Calculated properties

[r2SCAN+rVV10] pristine wurtzite ZnO(10-10), reaction Zn* + B(CH3)3(g) → [1 B in Zn's place, with 1 CH3 adsorbed]* + Zn(CH3)2(g) at a top Zn atom (originally bonded to 3 O), 1.34 nm² slab cell (remark: not checked against measurements): conversion reaction energy = -0.72 eV
[unimolecular rate theory on ωB97M-V//PBE0-D3(BJ)] gaseous AlH2Cp, 10 Pa in 100 Pa N2 (remark: this method missed its lab check on main-group rates): log10(k_max / s⁻¹) for total one-step unimolecular decomposition at 100 °C, with k_max an upper bound = -17.9, log10(k_max / s⁻¹) for total one-step unimolecular decomposition at 200 °C, with k_max an upper bound = -11.4, log10(k_max / s⁻¹) for total one-step unimolecular decomposition at 300 °C, with k_max an upper bound = -7.1, log10(k_max / s⁻¹) for total one-step unimolecular decomposition at 400 °C, with k_max an upper bound = -4.1, conservative (lower-bound) decomposition temperature, total one-step unimolecular rate of 0.01 s⁻¹ = 495 °C
[DFT (LDA)] rutile TiO2/GeO2 (110) superlattice, 2 and 2 cation planes in turn, stress-free, space group Pmma (remark: not checked against measurements): theoretical bandgap energy = 1.65 eV
[r2SCAN+rVV10//rev-vdW-DF2] cyclo[CH2CH2CH2CHCHCH]* → chd* + H* on W(110), chd: 1,3-cyclohexadiene (remark: the same calculation in rev-vdW-DF2 missed its lab check): Ea from the adsorbed reactant = 0.25 eV
[HSE06 on r2SCAN geometries] amorphous 1:3:2 indium-gallium-zinc oxide, Ga atom (neighbours O at 1.86, 1.93, 1.96 and 2.06 Å; H at 1.76 and 2.15 Å; nearest metal Zn at 2.86 Å; 1.76 Å from the defect) at an O vacancy holding two H (charge 0; as two H on metals; the missing O was bonded to 2 In and 1 Ga; nearest metals In at 1.8 Å, Ga at 1.8 Å, In at 2.3 Å, Ga at 3.1 Å and Ga at 3.2 Å) (remark: such values missed their lab check; a learned potential made the glass): ⁷¹Ga QCC (C_Q) = -8.5 MHz, ηQ = 0.46
[B2GP-PLYP-D3(BJ)//ωB97X-D3(BJ)] gaseous FeS, name: iron monosulfide (remark: not checked against measurements): ionisation energy (vertical) = 7.68 eV, vertical electron affinity EA_v = 1.70 eV
[transition-state theory on r2SCAN+rVV10] amorphous Si2N2O with 1.7 NH2, 3.4 OH and 3.4 NH per nm², MoF6 adsorbed, 1.18 nm² cell (remark: not checked against measurements; includes a surface proton's move; one patch of a glass that a learned potential made; the slab has a lower form): kB T² d ln k_des/dT for molecular desorption at 250 °C = 1.18 eV, log10 of the prefactor of molecular desorption in s⁻¹ at 250 °C = 18.5, log10(k_des/s⁻¹) for molecular desorption at 150 °C = 4.4, log10(k_des/s⁻¹) for molecular desorption at 250 °C = 7.1, log10(k_des/s⁻¹) for molecular desorption at 350 °C = 9.0, log10(k_des/s⁻¹) for molecular desorption at 450 °C = 10.3
[scalar-relativistic r2SCAN] pair of neutral I and Xe atoms in vacuum, lowest state identified, spin-unrestricted SCF: net number of unpaired spins at a separation of 1.6 Å = 1, net number of unpaired spins at a separation of 1.8 Å = 1, net number of unpaired spins at a separation of 2 Å = 1, net number of unpaired spins at a separation of 2.2 Å = 1, net number of unpaired spins at a separation of 2.4 Å = 1, net number of unpaired spins at a separation of 2.6 Å = 1